DFT results

PET-OMAD-S (machine-learned potential) run on tetragonal ZnRh2Nb [#139] finished: elastic constant C44 = 106.3 GPa, Poisson's ratio (Hill) = 0.331, isotropic aggregate VP = 5.522 km s⁻¹, aggregate shear-wave velocity VS = 2.774 km s⁻¹, Debye temperature from elastic constants = 381.4 K
r²SCAN run on Ba4N2FBr [R-3m] finished: cell volume per atom = 26.0 Å^3/atom
HSE run on hexagonal InTi4C2P [#187] finished: minimum optical phonon frequency ω_min at the Γ point (imaginary modes negative) = 82.92 cm^-1
GGA-PBEsol run on orthorhombic Cu3Ru5 [#38] finished: bulk modulus B0 = 261 GPa
HSE run on Ag2ZnSnS4 [I-42m], +1% biaxial strain in the (110) plane, other dimensions held (remark: without LO-TO splitting) finished: maximum zone-center phonon frequency (no LO-TO splitting) = 338 cm^-1
SevenNet-l3i5 (machine-learned potential) run on tetragonal VAgBeO4 [#82] finished: elastic constant C44 = 23.49 GPa, Poisson's ratio (Hill) = 0.322, isotropic aggregate VP = 4.857 km s⁻¹, aggregate shear-wave velocity VS = 2.490 km s⁻¹, Debye temperature from elastic constants = 348.6 K
MACE-MPA-0 (machine-learned potential) run on cubic AlYLaZn [#216] finished: bulk modulus B0 = 53 GPa
SevenNet-0 (machine-learned potential) run on Ba2Ni [R-3m] finished: maximum phonon frequency at Γ (simulation cell) = 94.55 cm^-1
SCAN+rVV10 run on tetragonal PbSr4Te5 [#139] finished: calculated band gap = 1.51 eV
HSE run on trigonal Sn2In7 [#162] (remark: doubtful) finished: density of states within about 0.2 eV of the Fermi energy = 0.412 states/eV per atom
r2SCAN+rVV10 run on Ga4TeSe2S [Cm] finished: E_f = -0.62 eV atom⁻¹
LDA run on FeSi2 [Fm-3m], +2.4% biaxial strain in the (001) plane finished: minimum optical phonon frequency ω_min at the Γ point (imaginary modes negative) = 297.1 cm^-1
HISS run on InGaSc2N4 [R3m], on the lattice of InGaAl2N4 finished: calculated Eg^dir = 3.703 eV
PBE0 run on NiAs-type MgSe finished: calculated band gap = 4.03 eV [lab value: MgSe (zinc blende, F-43m): band gap = 4.05 eV (300 K)]
r²SCAN run on orthorhombic TlMgLiO3 [#44] finished: hole eff. mass (directional harmonic avg.) = 1.854 m₀
GGA-PBEsol run on tetragonal InAgI4 [#82], P = 3 GPa finished: minimum optical phonon frequency ω_min at the Γ point (imaginary modes negative) = 37.55 cm^-1
r2SCAN+rVV10 run on monoclinic Ge3S5Se [#8], +2% equibiaxial strain in (001) finished: minimum optical phonon frequency ω_min at the Γ point (imaginary modes negative) = 76.28 cm^-1
EAM (force field) run on tetragonal Mo2TiTa3 [#123] finished: Hill shear modulus = 72.85 GPa, polycrystalline Young's modulus (Hill) = 193.5 GPa, elastic constant C11 = 259.8 GPa, elastic constant C12 = 154.8 GPa, elastic constant C13 = 154.7 GPa, elastic constant C33 = 242.1 GPa
r2SCAN+SOC run on Na2LiFe3O6 [C2/m] finished: magnetic moment = 1.25 Bohr magnetons per atom
GGA-PBEsol run on orthorhombic Rh5Ge3 [#65] finished: calculated band gap = 0.00 eV [lab value: Rh5Ge3 (Pbam): band gap = 0 eV (a metal, no gap)]
PET-OMat-S (machine-learned potential) run on trigonal GaBiSeO6 [#149] finished: bulk modulus B0 = 140 GPa
r²SCAN run on Th2NPO [P3m1] finished: E_f = -2.58 eV atom⁻¹
GGA-PBEsol run on tetragonal Sn3GeO8 [#115], P = 10 GPa (remark: without LO-TO splitting) finished: maximum zone-center phonon frequency (no LO-TO splitting) = 829 cm^-1
GGA-PBEsol run on Co4SnGe7 [P-43m] finished: cell volume per atom = 15.1 Å^3/atom